With r²SCAN, we obtain for a (101)-oriented Si2 Ti2 W1 surface (P4/mbm) (10.6 Å thin film) a work function φ of 3.97 eV.

With r²SCAN, we obtain for a (110)-oriented film of Mo1 Ni2 Zn1 (around 7 Å in thickness) a work function φ of 4.48 eV.

Calculations on a (010)-oriented Co1 Mo1 Ni2 Si5 surface (Imm2) (5.7 Å thin film) with optPBE-vdW yield a work function φ of 4.82 eV.

With r²SCAN, we obtain for a (001)-oriented Ge1 Ta1 surface (P2_13) (10.2 Å thin film) a work function φ of 4.20 eV.

With GGA-PBEsol, we obtain for a (110)-oriented Au1 Cu2 Zn1 surface (Pmm2) (6.5 Å thin film) a work function φ of 4.88 eV.

With r²SCAN, we obtain for a (10-10)-oriented In3 Pd2 Sc3 surface (P-62m) (6.4 Å thin film) a work function φ of 3.71 eV.

Calculations on a (001)-oriented Au1 Ni1 surface (P4/nmm) (13.9 Å thin film) with GGA-PBEsol yield a work function φ of 5.09 eV.

With HLE17, we obtain for the (110) surface of YRhPdZn (F-43m) (6.8 Å film) a work function φ of 3.87 eV.

With HSE, we obtain for a (100)-oriented film of Ag12 Au2 In5 (with a thickness of about 13 Å, orientation given in the ordered crystal's own axes) a work function φ of 4.17 eV.

Calculations on a (001)-oriented Mo1 Pd12 surface (Im-3) (11.0 Å thin film) with HSE yield a work function φ of 4.93 eV.

With HSE, we obtain for a (10-10)-oriented Ga1 La1 Ni2 surface (R-3m) (12.0 Å thin film) a work function φ of 3.57 eV.

Calculations on a (110)-oriented In5 Ti1 Zr4 surface (P4/mmm) (8.7 Å thin film) with r²SCAN+SOC yield a work function φ of 3.93 eV.

With GGA-PBEsol, we obtain for a (100)-oriented Os1 Si3 Th1 surface (I4mm) (10.5 Å thin film) a work function φ of 4.16 eV.

With r²SCAN+SOC, we obtain for a (0001)-oriented Ga1 Sc3 surface (P6_3/mmc) (9.8 Å thin film) a work function φ of 3.73 eV.

Calculations on a (110)-oriented Al5 Co4 Ta1 surface (P4/mmm) (6.0 Å thin film) with vdW-DF-cx yield a work function φ of 4.78 eV.

Calculations on the (100) surface of Ti4NbN4 (I4/m) (13.3 Å film) with r²SCAN yield a work function φ of 2.84 eV.